When RbAgRhCl6 (P312, No. 149) is calculated with r2SCAN+rVV10, the site-resolved magnetic moment (Ag) is 0.31 μB, the site-resolved magnetic moment (Rh) is 0.16 μB and the site-resolved magnetic moment (Cl) is 0.07 μB.

We ran DFT-r2SCAN on V4MoFe3 (Pmmm, No. 47) and found that its site-resolved magnetic moment (Mo) is 0.47 μB.